First-principles data

We ran DFT (r2SCAN) on a neutral O vacancy defect (on the site with bonds of Ga 1.94, In 2.21, In 2.21, In 2.23 Å) in ordered crystalline InGaZnO4 (net charge 0) (remark: this method missed its lab check) and found that its formation energy (against half a free O2 molecule) is 4.81 eV.